crystal	symmetry	case	method	γ_surf [J/m2]
Fe₈Si	I4/mmm	(110) surface	r²SCAN	2.2
KAuO2	Pmmm	(011) surface	r²SCAN+rVV10	0.5